{"compound": "single Pt adatom on a free monolayer of MoS2, with one top S in 16 missing", "system": "no reaction with the surface", "method": "rev-vdW-DF2", "remark": "the same calculation in r2SCAN+rVV10 missed its lab check; the program warned about an electronic state", "energy gain on adsorption of an isolated atom, E(slab) + E(free atom) − E(adatom/slab) [eV]": 5.70}
{"compound": "initially bare Pt(111), after adsorbing 1.2 I per nm²", "system": "reaction HI(g) → I(surface) + 1/2 H2(g), 0.80 nm² cell", "method": "RPBE//r2SCAN+rVV10", "remark": "r2SCAN+rVV10 missed its lab check; r2SCAN+rVV10's magnetism here may be an artefact", "mean ΔE_rxn from zero up to this coverage [eV]": -1.14}
{"compound": "cubic GaAs", "space_group": "F-43m", "system": "under uniaxial tension along [210], all other stress components relaxed", "method": "HSE06 on r2SCAN geometries", "remark": "the same calculation in r2SCAN missed its lab check; a rough estimate, from a coarse k-mesh", "ideal tensile strength estimated at the r2SCAN peak strain [GPa]": 15.1}
{"compound": "aqueous-phase scission of the Si-O linkage by H₃PO₄ with H₃O⁺ in the Si(CH₃)(OH)₂-OSiH₃ cluster representing a low-κ organosilicate dielectric", "system": "3 additional explicit water molecules, 1 M preassociated etchant, associative pathway", "method": "ωB97M-V/SMD//B3LYP-D4", "remark": "this method missed its lab check; the change with temperature is unreliable", "ΔG‡ at 80 °C (maximum rise in G from the reactants or any prior minimum) [kJ/mol]": 86.9, "common logarithm of the transition-state theory (TST) rate per bond per second with 1 molar pre-associated etchant at 80 °C": 0.0, "ΔG‡ at 160 °C (maximum rise in G from the reactants or any prior minimum) [kJ/mol]": 103.8, "common logarithm of the transition-state theory (TST) rate per bond per second with 1 molar pre-associated etchant at 160 °C": 0.4}
{"compound": "pair of neutral Si and Ga atoms in vacuum", "system": "lowest electronic state found, relative to the separated-atom limit", "method": "scalar-relativistic CCSD(T)", "remark": "not checked against measurements", "interaction potential at an internuclear distance of 2 Å [eV]": -1.307, "interaction potential at an internuclear distance of 2.2 Å [eV]": -2.122}
{"compound": "free-standing (001) nanosheet of β-Ga₂O₃ (C2/m) containing 6 layers of cations", "system": "Miller indices referred to a 12.2 × 3.0 × 5.8 Å cell, 2×1 surface cell, 4 HF adsorbed per 37 Å² cell on each surface", "method": "r2SCAN+rVV10", "remark": "not checked against measurements; some molecules are loosely bound and turn easily; sensitive to the arrangement of H; the k-mesh can miss a band edge", "electron affinity from the bulk CBM, averaged over both surfaces [eV]": 6.53}
{"compound": "cubic Cu", "space_group": "Fm-3m", "system": "Zn_Cu + C_i defect complex, 108-site cell, d_pair = 4.02 Å, 1 host neighbor in common, CN(C–Cu) = 6", "method": "PBEsol on rescaled r2SCAN geometries", "remark": "not checked against measurements", "binding energy Eb (positive values indicate an attractive interaction) [eV]": 0.006}
{"compound": "tetragonal Al₂Cu(110) surface", "space_group": "I4/mcm", "system": "outer planes as cut: Al/Cu2/Al/Al2 at depths of 0.0/0.8/1.6/2.9 Å, axes: 6.0 × 6.0 × 4.9 Å", "method": "RPBE//rev-vdW-DF2", "remark": "not checked against measurements", "work function Φ [eV]": 4.20}